DFT results

Compound; System; Functional; Remark; Energetically favored charge state with EF at the top of the valence band of monolayer MoS2 [e]; Energetically most favourable defect charge with the Fermi level at the CB edge of a single MoS2 layer [e]
V_S–2H complex near the a-Al2O3/monolayer MoS2 interface; 1.5 Å into the monolayer MoS2 from interface 1; HSE06+D3(BJ); "one site in one model; shallow levels aren't counted"; 2; 0.00
oxygen-vacancy–nitrogen complex near the interface of amorphous-HfO2-capped monolayer MoS2; 1.1 Å into the amorphous HfO2 from interface 1; HSE06+D3(BJ); "one site in one model; shallow levels aren't counted; the defect moves or rebonds away from this site; a stable charge may be missing; a more oxidized form may be more stable"; 3; -1